Simulation summary

1. Si(100)-(2×1) surface with one NH2 and one H per dimer (all NH2 on the same side of the dimer row), etch step (*Si)2(*SiH)Si(NH2) + HF(g) → (*Si)(*SiH)SiF(NH2) + *SiH (HF breaking the Si-Si back bond), computational cell spanning 1.18 nm² in the surface plane: HSE06-D3(BJ)//r2SCAN+rVV10 with a ωB97M-V cluster correction (remark: not checked against measurements) ΔE_ads prior to reaction (< 0 when bound) -0.70 eV, product energy minus the sum of the isolated reactant energies -0.75 eV
2. OH-terminated α-quartz SiO2(0001) (geminal silanols, 9.7 OH/nm²), etch step (*O)2SiF2 + ClF3(g) → (*O)SiF3 + *OClF2 (ClF3 breaking the Si-O back bond), computational cell spanning 1.44 nm² in the surface plane: HSE06-D3(BJ)//r2SCAN+rVV10 with a ωB97M-V cluster correction (remark: not checked against measurements) ΔE_ads prior to reaction (< 0 when bound) -0.46 eV, product energy minus the sum of the isolated reactant energies 0.70 eV